Calculated properties

optB88-vdW gives TiAg3CuTe4 in I222, no. 23 (remark: doubtful: it includes the strain energy of another functional's geometry) an energy of mixing from Cu4TiTe4 and Ag4TiTe4 in the I-42m structure of -13.49 meV/atom.